rev-vdW-DF2//r²SCAN+rVV10 run on hydrogen-terminated germanium (110) with one Ge-H bond per top-layer atom, etch step (*Ge)(*GeH)2Ge• + BCl3(g) → (*Ge)(*GeH)2GeCl + BCl2(g) (the dangling bond taking Cl from BCl3), simulation cell of 1.36 nm² (remark: r2SCAN+rVV10 missed its lab check on barriers; semilocal DFT tends to lower or remove radicals' barriers) finished: barrier height ΔE‡ above the adsorbed pre-reaction complex = 1.38 eV, relative TS energy (separated reactants = 0) = 1.06 eV, overall energy barrier (largest increase from any state to a subsequent one, including desorption) = 1.68 eV
r²SCAN+rVV10//rev-vdW-DF2 run on TaF5 adsorbed on the Al-terminated (110) face of Al3Ta after preadsorption of 2.9 C2H5 species per nm², in-plane cell area 1.4 nm² (remark: the same calculation in rev-vdW-DF2 missed its lab check on clean surfaces) finished: adsorption energy (negative values indicate binding) = -2.48 eV, E_ads − E_ads(clean surface), positive if weaker = 0.09 eV
r2SCAN run on S at the coincidence interface of Ru(0001) with Ta-terminated WC-type TaN(0001), substituting for Ru 3.3 Å from the interface plane, one solute atom per 1.01 nm², matched at 16:13 surface cells, rotated by 13.9°, TaN strained by 2.2% and 2.2% (remark: not checked against measurements; an idealized interface, with no sites tried inside the TaN) finished: E_seg relative to a substitutional site in bulk Ru (negative if bound) = -0.75 eV
transition-state theory with Eckart tunneling on PBE0-D3(BJ)//ωB97X-D3(BJ) run on Mo(C6H6)(CO)2 + CH3OH → MoH(C6H6)(CH3O)(CO)2 (gas phase, oxidative addition) (remark: the same calculation in ωB97M-V missed its lab check on rates; may be far slower at low pressure) finished: log10 k at 100 °C (high-pressure limit, k in cm³ molecule⁻¹ s⁻¹) = -17.1, log10 k at 200 °C (high-pressure limit, k in cm³ molecule⁻¹ s⁻¹) = -16.5, log10 k at 300 °C (high-pressure limit, k in cm³ molecule⁻¹ s⁻¹) = -16.1, log10 k at 400 °C (high-pressure limit, k in cm³ molecule⁻¹ s⁻¹) = -15.8
harmonic transition-state theory on optB88-vdW//rev-vdW-DF2 run on reaction Co(iPr-amd)2* → Co(CH3CH(CH2)NC(CH3)NCH(CH3)CH3)(iPr-amd)* + H* on Co/Si-terminated CoSi(100) precovered with 3.8 I per nm², 1.56 nm² cell, iPr-amd: N,N'-diisopropylacetamidinate (remark: the same calculation in rev-vdW-DF2 missed its lab check on clean surfaces' barriers; the barrier may be too high, as the path starts above the reactants' lowest state; the search may have missed a lower arrangement of the layer; may be too fast, as any rise to the separated fragments isn't counted) finished: log10 of the forward rate coefficient in s⁻¹ at 200 °C = 2.5, log10 of the forward rate coefficient in s⁻¹ at 300 °C = 4.2, log10 of the forward rate coefficient in s⁻¹ at 400 °C = 5.3
HSE06 ΔSCF run on Al2O3 on Ga-terminated GaAs(001), O atom (bonded to 1 Ga at 1.81 Å, 1 Al at 1.83 Å and 1 Mg at 1.94 Å; bonded to the added Mg; 0.3 Å into the amorphous Al2O3 from the interface) at a Ga dangling bond (backed by two As and one O) with Mg in place of the Ga (charge +2; 0.2 Å into the amorphous Al2O3 from the interface) in a stack (remark: atoms' shifts narrowly missed their lab check; one small model of the interface; includes a wider rearrangement of the stack; atoms move off their sites; the defect has rebonded away from its first site) finished: O 1s binding energy shift with respect to the same atom without the defect = 0.98 eV
rev-vdW-DF2 run on the reaction Sc(MeCp)3* → Sc(cyclo[C(CH2)CHCHCHCH])(MeCp)2* + H* on Al/Sc-terminated Al3Sc(111) precovered with 2.5 CH3CH(CH2)CH3 per nm², 2.03 nm² cell (remark: this method missed its lab check on clean surfaces' barriers; the surface itself rearranges; the layer rearranges into a higher form than its reference, and a lower one may exist; any barrier to entering the layer is left out) finished: transition-state energy relative to the gas-phase reactant = -0.30 eV
r²SCAN on r²SCAN+rVV10 geometries run on TiSi2O6 with an amorphous structure, reaction Si-O + NH3 → Si-NH2 + H-O of one molecule with one Si-O bond, one representative site: d(Si–O) = 1.6 Å, attacked Si neighbors 4 O, leaving O neighbors 1 Si + 2 Ti, ∠Si–O–X = 100°, 151° from this bond (remark: the same calculation in r2SCAN+rVV10 missed its lab check on reaction energies; a learned potential made the glass; other bonds change too; the search is unsure in glasses with a metal; the attacked bond doesn't fully break; includes a lasting rearrangement of the glass) finished: energy of reaction from the separated gas molecule and glass, negative when energetically favored = 0.84 eV